Calculated properties

formula & functional & remark & adatom jump rate per path on the terrace at 25 °C [s⁻¹] & adatom jump rate per path on the terrace at 100 °C [s⁻¹] & adatom jump rate per path on the terrace at 250 °C [s⁻¹] & adatom jump rate per path on the terrace at 400 °C [s⁻¹] \\
\hline
single Rh adatom at an A-type step on Rh(111) with Ru in every other edge site & transition-state theory on r²SCAN+rVV10 with PBEsol's prefactor & this method missed its lab check on barriers; the slab's magnetism may be an artefact; the added element's arrangement is assumed & 2.3e+09 & 9.5e+09 & 4.8e+10 & 1.2e+11 \\
one adsorbed Cu atom at a B-type step (triangular microfacet) of Cu(111) with an alternating Cu–Co step edge & transition-state theory on r²SCAN+rVV10 with PBEsol's prefactor & this method missed its lab check on barriers; the added element's arrangement is assumed; only a scale, as the barrier is under 3 kT & 1.5e+11 & 2.6e+11 & 4.7e+11 & 6.5e+11 \\
one adsorbed molybdenum atom at a step with a triangular microfacet (B type) on the (0001) surface of ruthenium & transition-state theory on RPBE with PBEsol's prefactor & the same calculation in r2SCAN+rVV10 missed its lab check on barriers & 2200 & 150000 & 1.9e+07 & 2.8e+08 \\
single Mo adatom at a type-A step edge (square microfacet) of Ir(111) & transition-state theory on PBEsol with r²SCAN+rVV10's prefactor & the same calculation in r2SCAN+rVV10 missed its lab check on barriers & 240 & 27000 & 5.8e+06 & 1.1e+08 \\
a single Mo adatom at a close-packed step, with Sb in every second site of its edge, of Mo(110) & transition-state theory on RPBE with r²SCAN+rVV10's prefactor & the same calculation in r2SCAN+rVV10 missed its lab check on barriers; the adatom is metastable, as it's lower once it enters or rearranges the surface; the added element's arrangement is assumed & 990 & 74000 & 1e+07 & 1.5e+08 \\